Q: What does DFT-LDA give for SrMgO2 [#123] (remark: doubtful: the cell and its end members may not have kept one structure)?
A: The excess enthalpy over a mechanical mixture of Fm-3m SrO and Fm-3m MgO is 367.0 meV per atom.

Q: What does rigid-ion Morse (force field) give for SrMg3O4 [#221] (remark: doubtful: the cell and its end members may not have kept one structure)?
A: The excess enthalpy over a mechanical mixture of Fm-3m SrO and Fm-3m MgO is 337.5 meV per atom.